First-principles data

1. elementary step MoOI₃* + * → MoOI₂* + I* on Mo(110): rev-vdW-DF2 (remark: this method puts whole depositions too far uphill) reaction energy E_rxn, non-interacting separate adsorbates -0.24 eV
2. the reaction hfac* + CH3CH2OH* → Hhfac* + CH3CH2O* on Ru(0001), Hhfac: hexafluoroacetylacetone (enol), hfac: hexafluoroacetylacetonate: harmonic transition-state theory on optB88-vdW//rev-vdW-DF2 (remark: the same calculation in rev-vdW-DF2 missed its lab check on barriers; no saddle was found on the path) base-10 logarithm of the per-site reverse rate constant in s⁻¹ at 300 °C and unit coverages 10.3
3. Ti-doped polar orthorhombic ZrO₂ (Pca2₁) with Ti on 6.25% of cation sites, Zr₃₀Ti₂O₆₄ SQS (one configuration), (111) film strained biaxially by 0%, collective polarization reversal with role reversal of polar and spacer layers: GGA-PBEsol (remark: the same calculation in r2SCAN+rVV10 missed its lab check; real films switch at far lower fields) intrinsic coercive field from max. dE/dP along the path, forward switching 10.0 MV/cm, intrinsic coercive field from the maximum slope of the switching path, backward 9.7 MV/cm
4. borophosphosilicate glass (Si₂₈B₆P₄O₇₅, B:P:Si = 3:2:14), reaction P=O + HF → P(F)-OH of one molecule with one P=O bond, at one 1.45 Å bond picked for a low transition state, with the attacked P bonded to 4 O, and the double bond's O to 1 P, with the molecule beside it, before it reacts: r²SCAN+rVV10 (remark: the glass is a bond-switching model) Bader atomic charge Q of the attacked phosphorus centre 3.78 e, net Bader charge on the double-bond oxygen -1.47 e, Bader charge of the molecule-derived F -0.81 e, QTAIM charge of the transferred H atom 0.75 e
5. t-phase Hf₀.₅Zr₀.₅O₂ (space group P42/nmc) with 6.25 cation% Gd and 6.25 cation% Ta, unstressed, disorder represented by a single Hf₁₄Zr₁₄Gd₂Ta₂O₆₄ quasirandom cell: r²SCAN+rVV10 average volume per cation 33.64 Å³
6. amorphous multicomponent oxide with In, Ga and Zn cations in a mole ratio of 5:1:3, Ga atom (bonded to 4 O; 2.40 Å from the defect) at interstitial H (charge -1; as a hydroxyl; nearest metals Ga at 2.4 Å, Ga at 2.6 Å, Zn at 2.6 Å, In at 2.7 Å and In at 2.8 Å): LAK on r²SCAN geometries (remark: such values missed their lab check; a learned potential made the glass; it may ionize in a larger cell; metals trap two of the electrons, and in HSE06 such forms are almost never as stable as charge +1; includes a lasting rearrangement of the glass) gallium-71 quadrupolar coupling C_Q 9.2 MHz
7. pristine α-Al₂O₃(0001), C atom (bonded to O and Co; one of 2 alike) of intact adsorbed CoCp(CO)2, adsorbate coverage of 0.73 per nm²: HSE06 ΔSCF on r²SCAN+rVV10 geometries (remark: not checked against measurements; less sure, as electrons probably drifted into a level that the hole pulls down) core-level C 1s binding-energy shift (relative to C bonded to O and Co in gaseous CoCp(CO)2) 0.43 eV
8. [TaCl₂(OH)₄]⁻ dissolved in water, octahedral, S = 0: ωB97M-V/SMD//B3LYP-D4 with no outer waters highest occupied MO energy -9.822 eV, lowest unoccupied molecular orbital (LUMO) energy (state may be diffuse) 0.700 eV, solvation energy from a continuum solvent model -246.9 kJ mol⁻¹, μ (center-of-mass origin) 3.58 D
9. the gas-phase ion-pair formation e⁻ + Hdmpd → (CH3)2CCHCCH2⁺ + CH3⁻ + e⁻, parent molecule: 2,4-dimethyl-1,3-pentadiene: CCSD(T)//ωB97X-D3(BJ) (remark: not checked against measurements) thermodynamic energy threshold E_thr at 0 K 10.36 eV
10. α-gallia, tantalum substituting for gallium, charge state +2, free-carrier scattering neglected, defect concentration 1 × 10²⁰ cm⁻³, directionally averaged: r²SCAN + T-matrix and Boltzmann transport (remark: this method missed its lab check on dopants that give free carriers; the defect's scattering is probably a little low) lattice thermal conductivity κL at room temperature including only the force-constant perturbation of the defect 14.8 W/(m K)
11. clean (110) surface of W, reaction Cl* + H* → HCl (ligand's removal by adsorbed hydrogen; following HCl → Cl* + H*), surface cell area 1.13 nm²: r²SCAN+rVV10 qB(reacting Cl, TS) -0.35 e, qB(reacting H, TS) 0.32 e
12. (0001) surface of β-Si₃N₄ bearing 6.0 NH₂ and 6.0 NH per square nanometer, band of the antisymmetric N-H stretch of weakly hydrogen-bonded NH2 bonded to Si (3 modes per cell) at the reacting site after the step N-H* + SiMe3(NMe2) → N-SiMe2(NMe2)* + CH4, 1.5 nm² supercell: GGA-PBEsol (remark: the product may have lower forms) mean bond distance of the stretching bonds 1.022 Å
13. wurtzite-structure AlN with 4.17% of its cation sites occupied by Y, single-domain, fully relaxed Al₄₆Y₂N₄₈ supercell, one special quasi-random structure: HSE (remark: not checked against measurements) piezoelectric tensor component e33 1.62 C/m², piezoelectric tensor component e31 -0.63 C/m², piezoelectric tensor component e15 -0.35 C/m², piezoelectric modulus e31,f of a laterally clamped film -1.16 C/m²
14. bare copper(111), reaction C6H4N3* + H2O → benzotriazole + OH* at a full inhibitor layer of benzotriazole (bound by benzotriazole → C6H4N3* + ½ H2; 4.7 per nm²), 1.48 nm² surface unit cell: rev-vdW-DF2//r²SCAN+rVV10 (remark: r2SCAN+rVV10 missed its lab check on layers' densities and losses) transition-state energy relative to the separated reactants -0.27 eV, final-state energy with products adsorbed, relative to reactants at infinite separation -0.32 eV
15. amorphous multicomponent oxide with In, Ga and Zn cations in a mole ratio of 2:1:3, 36 Zn atoms, pristine structure from quench run 2: r²SCAN (remark: not checked against measurements; a learned potential made the glass) one-sigma scatter of initial-state 1s BE shifts among Zn atoms 0.26 eV, minimum minus mean Zn 1s binding energy in the initial-state approximation -0.48 eV, highest Zn 1s binding energy shift from the atoms' average in the initial-state approximation 0.80 eV
16. dissociative electron ionisation of an isolated GeCl₃Br molecule into GeCl₂Br⁺, atomic chlorine and 2 outgoing electrons: B2GP-PLYP-D3(BJ)//ωB97X-D3(BJ) (remark: not checked against measurements) thermodynamic energy threshold E_thr at 0 K 12.03 eV